According to r2SCAN+rVV10, w-Ga0.75Sc0.25N with mutually compensating cation and nitrogen vacancies (2.08% and 2.08% of the respective sublattices) (no applied stress, one SQS realization with cell contents Ga35Sc12N47) (remark: this method missed its lab check) has an ε∞ (E ⊥ c) of 5.72 and an ion-clamped dielectric constant parallel to c of 5.85. According to r²SCAN, Ca and Hf co-doped wurtzite AlN (16.7% and 16.7% of cation sites, respectively) ((0001) epitaxial film, 0% biaxial strain, alloy modeled by one Al32Ca8Hf8N48 SQS) (remark: the same calculation in r2SCAN+rVV10 missed its lab check) has an ε∞ (E ⊥ c) of 4.92 and an ion-clamped dielectric constant parallel to c of 5.09. According to HSE06, wurtzite Al0.67Sc0.33N with Be on 18.8% of the cation sites and compensating vacancies on 6.25% of the N sites (stress-free, one quasi-random Al23Sc16Be9N45 cell) (remark: the same calculation in r2SCAN+rVV10 missed its lab check) has an ε∞ (E ⊥ c) of 4.71 and an ion-clamped dielectric constant parallel to c of 4.93. At the LDA level, Zn and Hf co-doped wurtzite GaN (8.33% and 8.33% of cation sites, respectively) (no applied stress, one SQS realization with cell contents Ga40Zn4Hf4N48) (remark: the same calculation in r2SCAN+rVV10 missed its lab check) shows an ε∞ (E ⊥ c) of 6.01 and an ion-clamped dielectric constant parallel to c of 6.26. According to r²SCAN, Mg and Ge co-doped wurtzite AlN (8.33% and 8.33% of cation sites, respectively) (no applied stress, one SQS realization with cell contents Al40Mg4Ge4N48) (remark: the same calculation in r2SCAN+rVV10 missed its lab check) has an ε∞ (E ⊥ c) of 4.30 and an ion-clamped dielectric constant parallel to c of 4.50. According to LDA, wurtzite GaN with B on 8.33% of the cation sites ((0001) film at 0% biaxial strain, one quasi-random Ga44B4N48 cell) (remark: the same calculation in r2SCAN+rVV10 missed its lab check) has an ε∞ (E ⊥ c) of 5.63 and an ion-clamped dielectric constant parallel to c of 5.81. At the r2SCAN+rVV10 level, Ga and La co-doped wurtzite AlN (4.17% and 4.17% of cation sites, respectively) (no applied stress, one SQS realization with cell contents Al44Ga2La2N48) (remark: this method missed its lab check) shows an ε∞ (E ⊥ c) of 4.49 and an ion-clamped dielectric constant parallel to c of 4.63. According to HSE06, Be and Si co-doped wurtzite GaN (8.33% and 8.33% of cation sites, respectively) (no applied stress, one SQS realization with cell contents Ga40Be4Si4N48) (remark: the same calculation in r2SCAN+rVV10 missed its lab check) has an ε∞ (E ⊥ c) of 4.97 and an ion-clamped dielectric constant parallel to c of 5.13. At the r²SCAN level, Mg and W co-doped wurtzite AlN (25% and 8.33% of cation sites, respectively) (no applied stress, one SQS realization with cell contents Al32Mg12W4N48) (remark: the same calculation in r2SCAN+rVV10 missed its lab check) shows an ε∞ (E ⊥ c) of 4.94 and an ion-clamped dielectric constant parallel to c of 5.17. At the HSE06 level, Zn and Ti co-doped wurtzite AlN (12.5% and 12.5% of cation sites, respectively) (no applied stress, one SQS realization with cell contents Al36Zn6Ti6N48) (remark: the same calculation in r2SCAN+rVV10 missed its lab check) shows an ε∞ (E ⊥ c) of 4.75 and an ion-clamped dielectric constant parallel to c of 5.04. At the r²SCAN level, w-AlN with mutually compensating cation and nitrogen vacancies (4.17% and 4.17% of the respective sublattices) (Al46N46 cell at its equilibrium lattice parameters) (remark: the same calculation in r2SCAN+rVV10 missed its lab check) shows an ε∞ (E ⊥ c) of 4.16 and an ion-clamped dielectric constant parallel to c of 4.30. At the HSE06 level, Lu-doped wurtzite Al0.83Sc0.17N with Lu on 12.5% of cation sites (no applied stress, one SQS realization with cell contents Al34Sc8Lu6N48) (remark: the same calculation in r2SCAN+rVV10 missed its lab check) shows an ε∞ (E ⊥ c) of 4.68 and an ion-clamped dielectric constant parallel to c of 4.90. According to HSE06, Zn and W co-doped wurtzite AlN (12.5% and 4.17% of cation sites, respectively) (no applied stress, one SQS realization with cell contents Al40Zn6W2N48) (remark: the same calculation in r2SCAN+rVV10 missed its lab check) has an ε∞ (E ⊥ c) of 4.54 and an ion-clamped dielectric constant parallel to c of 4.83. According to r²SCAN, Gd-doped wurtzite GaN with Gd on 33.3% of cation sites ((0001) epitaxial film, -1% biaxial strain, alloy modeled by one Ga32Gd16N48 SQS) (remark: the same calculation in r2SCAN+rVV10 missed its lab check) has an ε∞ (E ⊥ c) of 6.21 and an ion-clamped dielectric constant parallel to c of 6.26. At the LDA level, Li and Si co-doped wurtzite GaN (2.08% and 4.17% of cation sites, respectively) (no applied stress, one SQS realization with cell contents Ga45Si2LiN48) (remark: the same calculation in r2SCAN+rVV10 missed its lab check) shows an ε∞ (E ⊥ c) of 5.59 and an ion-clamped dielectric constant parallel to c of 5.77. At the r2SCAN+rVV10 level, wurtzite Al0.75Sc0.25N with hafnium substituted on 6.25% of cation sites and a compensating cation-vacancy concentration of 2.08% of cation sites ((0001) epitaxial film, +2% biaxial strain, alloy modeled by one Al32Sc12Hf3N48 SQS) (remark: this method missed its lab check) shows an ε∞ (E ⊥ c) of 5.02 and an ion-clamped dielectric constant parallel to c of 5.37. At the GGA-PBEsol level, In-doped wurtzite GaN with In on 33.3% of cation sites ((0001) epitaxial film, -1% biaxial strain, alloy modeled by one Ga32In16N48 SQS) (remark: the same calculation in r2SCAN+rVV10 missed its lab check) shows an ε∞ (E ⊥ c) of 6.76 and an ion-clamped dielectric constant parallel to c of 7.05. At the r2SCAN+rVV10 level, Gd-doped wurtzite Al0.75Sc0.25N with Gd on 4.17% of cation sites (no applied stress, one SQS realization with cell contents Al34Sc12Gd2N48) (remark: this method missed its lab check) shows an ε∞ (E ⊥ c) of 4.96 and an ion-clamped dielectric constant parallel to c of 5.13. According to r²SCAN, Mg and W co-doped wurtzite GaN (25% and 8.33% of cation sites, respectively) (no applied stress, one SQS realization with cell contents Ga32Mg12W4N48) (remark: the same calculation in r2SCAN+rVV10 missed its lab check) has an ε∞ (E ⊥ c) of 5.72 and an ion-clamped dielectric constant parallel to c of 5.91. At the r2SCAN+rVV10 level, Gd-doped wurtzite Al0.75Sc0.25N with Gd on 2.08% of cation sites (no applied stress, one SQS realization with cell contents Al35Sc12GdN48) (remark: this method missed its lab check) shows an ε∞ (E ⊥ c) of 4.88 and an ion-clamped dielectric constant parallel to c of 5.07. At the r2SCAN+rVV10 level, Y-doped wurtzite AlN with Y on 33.3% of cation sites ((0001) epitaxial film, -2% biaxial strain, alloy modeled by one Al32Y16N48 SQS) (remark: this method missed its lab check) shows an ε∞ (E ⊥ c) of 5.19 and an ion-clamped dielectric constant parallel to c of 5.26. At the HSE06 level, wurtzite AlN with B on 4.17% of the cation sites (stress-free, one quasi-random Al46B2N48 cell) (remark: the same calculation in r2SCAN+rVV10 missed its lab check) shows an ε∞ (E ⊥ c) of 4.17 and an ion-clamped dielectric constant parallel to c of 4.34. At the LDA level, La-doped wurtzite AlN with La on 33.3% of cation sites ((0001) epitaxial film, -1% biaxial strain, alloy modeled by one Al32La16N48 SQS) (remark: the same calculation in r2SCAN+rVV10 missed its lab check) shows an ε∞ (E ⊥ c) of 6.69 and an ion-clamped dielectric constant parallel to c of 6.65. According to r2SCAN+rVV10, wurtzite AlN with Nd on 33.3% of the cation sites (stress-free, one quasi-random Al32Nd16N48 cell) (remark: this method missed its lab check) has an ε∞ (E ⊥ c) of 5.81 and an ion-clamped dielectric constant parallel to c of 5.78. At the GGA-PBEsol level, Gd-doped wurtzite AlN with Gd on 33.3% of cation sites ((0001) epitaxial film, -2% biaxial strain, alloy modeled by one Al32Gd16N48 SQS) (remark: the same calculation in r2SCAN+rVV10 missed its lab check) shows an ε∞ (E ⊥ c) of 5.98 and an ion-clamped dielectric constant parallel to c of 6.02. According to LDA, Ca-doped wurtzite Al0.75Sc0.25N with 6.25% cation substitution and compensating N vacancies on 2.08% of N sites (no applied stress, one SQS realization with cell contents Al33Sc12Ca3N47) (remark: the same calculation in r2SCAN+rVV10 missed its lab check) has an ε∞ (E ⊥ c) of 5.32 and an ion-clamped dielectric constant parallel to c of 5.61. According to HSE06, wurtzite AlN co-doped with 12.5% Mg and 12.5% Zr on the cation sublattice, with the dopants restricted to every other basal plane (Al36Mg6Zr6N48 cell at its equilibrium lattice parameters) (remark: the same calculation in r2SCAN+rVV10 missed its lab check) has an ε∞ (E ⊥ c) of 4.62 and an ion-clamped dielectric constant parallel to c of 4.75. At the r2SCAN+rVV10 level, Mg and Si co-doped wurtzite AlN (16.7% and 16.7% of cation sites, respectively) ((0001) epitaxial film, -3% biaxial strain, alloy modeled by one Al32Mg8Si8N48 SQS) (remark: this method missed its lab check) shows an ε∞ (E ⊥ c) of 4.17 and an ion-clamped dielectric constant parallel to c of 4.44. According to LDA, Lu-doped wurtzite GaN with Lu on 4.17% of cation sites (no applied stress, one SQS realization with cell contents Ga46Lu2N48) (remark: the same calculation in r2SCAN+rVV10 missed its lab check) has an ε∞ (E ⊥ c) of 5.74 and an ion-clamped dielectric constant parallel to c of 5.91. At the r2SCAN+rVV10 level, Na and Al co-doped wurtzite ZnO (8.33% and 8.33% of cation sites, respectively) (no applied stress, one SQS realization with cell contents Zn40Na4Al4O48) (remark: this method missed its lab check) shows an ε∞ (E ⊥ c) of 4.04 and an ion-clamped dielectric constant parallel to c of 4.09. According to r2SCAN+rVV10, Y-doped wurtzite GaN with Y on 8.33% of cation sites ((0001) epitaxial film, +1% biaxial strain, alloy modeled by one Ga44Y4N48 SQS) (remark: this method missed its lab check) has an ε∞ (E ⊥ c) of 5.66 and an ion-clamped dielectric constant parallel to c of 5.74. At the HSE06 level, Sr and Zr co-doped wurtzite AlN (8.33% and 8.33% of cation sites, respectively) (no applied stress, one SQS realization with cell contents Al40Sr4Zr4N48) (remark: the same calculation in r2SCAN+rVV10 missed its lab check) shows an ε∞ (E ⊥ c) of 4.60 and an ion-clamped dielectric constant parallel to c of 4.80.